Simulation summary

Calculations on F on O's site next to Li on Zn's site in InGaZnO4 in P2/m (Ga and Zn ordered in rows, charge +1, spin 1/2, on the O site with 3 In and 1 Zn at a mean 2.12 Å, about Cs symmetry) with HSE yield a total spin population on the F atoms of 0.00 electrons, a total spin population on the Ga atoms of -0.02 electrons, a total spin population on the In atoms of 0.00 electrons, a total spin population on the Li atoms of 0.00 electrons, a total spin population on the O atoms of 1.01 electrons and a total spin population on the Zn atoms of 0.01 electrons.